Calculations on NdZnAl (No. 189) with PET-OMat-S (machine-learned potential) yield a compression modulus of 64 GPa.
With MACE-MPA-0 (machine-learned potential), we obtain for LiTiPtGa (No. 216) a compression modulus of 149 GPa.
Calculations on Yb2H3Br (P-3m1) with SevenNet-0 (machine-learned potential) yield a compression modulus of 38 GPa.
Calculations on Sc$_{4}$CoPd$_{2}$Zn (No. 166) with PET-OMat-S (machine-learned potential) yield a compression modulus of 98 GPa.
Calculations on Co$_{6}$Ru (No. 12) with MACE-MPA-0 (machine-learned potential) yield a compression modulus of 206 GPa.
Calculations on Gd$_{3}$SnS (No. 221) with MACE-MPA-0 (machine-learned potential) yield a compression modulus of 58 GPa.
With PBEsol, we obtain for Ga5PAs2Sb2 (I-4m2) a compression modulus of 63 GPa.
With MACE-MPA-0 (machine-learned potential), we obtain for TiWMn$_{4}$ (No. 216) a compression modulus of 202 GPa.